* tetragonal MgHg2CdS4 [I-42m], Ga interstitial (Ga_i): the study of a defect (r²SCAN+rVV10, against HSE06's band edges) defect formation energy E_f (EF at midgap, most favorable chemical potentials) 0.85 eV, interstitial formation energy at mid-gap (elemental reference) -0.59 eV
* trigonal MgZn7O8 [P3m1], Mg-site Tl (Tl_Mg): the study of a defect (r²SCAN, against HSE06's band edges, with one trapped carrier's self-interaction removed) defect formation energy E_f (EF at midgap, most favorable chemical potentials) 0.28 eV
* monoclinic Ba2Y2O5 [C2/m], C interstitial (C_i): the study of a defect (r²SCAN, against HSE06's band edges) defect formation energy E_f (EF at midgap, most favorable chemical potentials) 3.56 eV, interstitial formation energy at mid-gap (elemental reference) 3.56 eV
* trigonal AcH2I [P-3m1], H-site O (O_H): the study of a defect (r²SCAN+rVV10, against HSE06's band edges) defect formation energy E_f (EF at midgap, most favorable chemical potentials) 1.52 eV
* orthorhombic ZnTiN2 [Pna21], Ti-site Bi (Bi_Ti): the study of a defect (r²SCAN, against HSE06's band edges) defect formation energy E_f (EF at midgap, most favorable chemical potentials) 3.14 eV
* Cu2HgSiS4 [Pmn21], Au on Cu's site: the study of a defect (r²SCAN, against HSE06's band edges) defect formation energy E_f (EF at midgap, most favorable chemical potentials) 0.78 eV
* orthorhombic Sr2Al6O11 [Pnnm], Be interstitial (Be_i): the study of a defect (r²SCAN, against HSE06's band edges) defect formation energy E_f (EF at midgap, most favorable chemical potentials) -0.69 eV, interstitial formation energy at mid-gap (elemental reference) -1.11 eV
* monoclinic MgBe2S3 [Cc], Mg-site Au (Au_Mg): the study of a defect (r²SCAN, against HSE06's band edges) defect formation energy E_f (EF at midgap, most favorable chemical potentials) 0.64 eV
* rhombohedral As2Te2S [R-3m], F interstitial (F_i): the study of a defect (r²SCAN+rVV10, against HSE06's band edges) defect formation energy E_f (EF at midgap, most favorable chemical potentials) 1.00 eV, interstitial formation energy at mid-gap (elemental reference) -2.06 eV
* monoclinic Cu2ZnIn2S5 [Cm], In-site vanadium: the study of a defect (r²SCAN, against HSE06's band edges) defect formation energy E_f (EF at midgap, most favorable chemical potentials) 0.64 eV
* AgGeSiP3 [Cm], interstitial Li: the study of a defect (r²SCAN, against HSE06's band edges) defect formation energy E_f (EF at midgap, most favorable chemical potentials) 1.46 eV, interstitial formation energy at mid-gap (elemental reference) 0.01 eV
* orthorhombic Mg2InSbN4 [Pmn21], H interstitial (H_i): the study of a defect (r²SCAN, against HSE06's band edges) defect formation energy E_f (EF at midgap, most favorable chemical potentials) 0.33 eV
* tetragonal AgMg2AlTe4 [I-42m], Al-site Cd (Cd_Al): the study of a defect (r²SCAN+rVV10, against HSE06's band edges) defect formation energy E_f (EF at midgap, most favorable chemical potentials) 0.18 eV
* α-Y2Si2O7 [P-1], Fe on Y's site: the study of a defect (r²SCAN, against HSE06's band edges) defect formation energy E_f (EF at midgap, most favorable chemical potentials) 0.55 eV
* monoclinic InAl3N4 [Cm], Al-site Cr (Cr_Al): the study of a defect (r²SCAN, against HSE06's band edges) defect formation energy E_f (EF at midgap, most favorable chemical potentials) 0.97 eV
* monoclinic Be2Si2AsP3 [C2], C interstitial (C_i): the study of a defect (r²SCAN, against HSE06's band edges) defect formation energy E_f (EF at midgap, most favorable chemical potentials) 4.23 eV, interstitial formation energy at mid-gap (elemental reference) 4.10 eV
* 10H-SiC [P3m1], Zn interstitial (Zn_i): the study of a defect (r²SCAN, against HSE06's band edges) defect formation energy E_f (EF at midgap, most favorable chemical potentials) 6.15 eV, interstitial formation energy at mid-gap (elemental reference) 6.15 eV
* vysotskite (PdS), Zn interstitial (Zn_i): the study of a defect (r²SCAN, against HSE06's band edges) defect formation energy E_f (EF at midgap, most favorable chemical potentials) 0.66 eV, interstitial formation energy at mid-gap (elemental reference) -0.50 eV
* orthorhombic Bi2O2S [Pnnm], S-site Cl (Cl_S): the study of a defect (r²SCAN, against HSE06's band edges) defect formation energy E_f (EF at midgap, most favorable chemical potentials) -0.68 eV
* c-Zr3N4, C interstitial (C_i): the study of a defect (r²SCAN, against HSE06's band edges) defect formation energy E_f (EF at midgap, most favorable chemical potentials) 4.18 eV, interstitial formation energy at mid-gap (elemental reference) 3.51 eV
* orthorhombic Ag3AsS4 [Pmn21], Cd interstitial (Cd_i): the study of a defect (r²SCAN, against HSE06's band edges) defect formation energy E_f (EF at midgap, most favorable chemical potentials) 1.92 eV, interstitial formation energy at mid-gap (elemental reference) 0.32 eV
* monoclinic BaTi5O11 [P21/c], Ti-site Sc (Sc_Ti): the study of a defect (r²SCAN, against HSE06's band edges) defect formation energy E_f (EF at midgap, most favorable chemical potentials) 0.68 eV
* monoclinic Zn2HfO4 [C2/m], Co interstitial (Co_i): the study of a defect (r²SCAN, against HSE06's band edges) defect formation energy E_f (EF at midgap, most favorable chemical potentials) 0.91 eV, interstitial formation energy at mid-gap (elemental reference) 0.91 eV
* Ba5Ge2N6 [C2/c], Ga on Ge's site: the study of a defect (r²SCAN, against HSE06's band edges) defect formation energy E_f (EF at midgap, most favorable chemical potentials) 0.74 eV, mid-gap defect formation energy minimised over sites and allowed chemical potentials 0.74 eV